Calculated properties

Crystal, Space group, System, Method, E_f [eV per atom]
Np₄Tc₇Ge₆, Im3̄m, -, r²SCAN, -0.5
Yb₆Mg₂Sb₂Te₅, R3̄m, -, r2SCAN+rVV10, -1.5
Ga₅V₄O₁₆(PO₄)·H₂O, P1, -, r²SCAN, -2.2
TlIn₂AlS₄, C2/c, -, r²SCAN, -0.8
Mg24HgZn7O32, P4/mmm, -, r²SCAN, -2.6
ZnAl₂SnAs₄, I4̄2m, -, HSE06+D3, -0.4
LiAl₅Sb₅I, Pmn2₁, -, r2SCAN+rVV10, -0.4
BaZnGeO₄, P1, -, r²SCAN, -2.3
EuTa₇O₁₉, P321, -, r²SCAN, -3.1
CuMg₄O₅, C2/m, -, r2SCAN+U, -2.6
Ba₂PdC₄, I4/mmm, -, r²SCAN, -0.2
Nd₂HfN₃, P3̄m1, -, r²SCAN, -1.7
Fe₄GaTe, P6̄2m, -, r²SCAN, 0.1
CaGdTl₂, P4/mmm, -, r²SCAN, -0.5
Ba8Cd8O15(O2), P1, no spin, r²SCAN, -2.0
Ni₂Ga₂Ge, P3̄m1, -, r²SCAN, -0.3